G0W0 from r2SCAN predicts that SrPbSeS [P4/mmm] has a calculated difference between the direct and fundamental G0W0 band gaps without excitonic effects of 0.00 eV.